Simulation summary

DFT (PBEsol) run on Al2GaYN4 (Pmm2, no. 25) finished: formation energy = -1.0 eV per atom
optB86b-vdW run on tungsten(IV) telluride (WTe2), two-dimensional crystal finished: formation energy = 0.0 eV per atom
SevenNet-l3i5 (machine-learned potential) run on SnPbAl2O6 (Pmm2, no. 25) finished: formation energy = -1.6 eV per atom
DFT (PBE) run on CuCaOS (Pmmm, no. 47) finished: formation energy = -1.2 eV per atom
rev-vdW-DF2 run on MgGe2O3 (P4mm, no. 99) finished: formation energy = -1.6 eV per atom
DFT (PBEsol) run on ordered NbZr0.5Ti0.5O4 (Pmm2, no. 25) finished: formation energy = -2.9 eV per atom
DFT (r2SCAN) run on lanthanum lutetium oxide (LaLuO3) (C2/m, no. 12) finished: formation energy = -3.7 eV per atom
DFT (PBEsol) run on Hf3Ga2C4P (R3m, no. 160) finished: formation energy = -0.2 eV per atom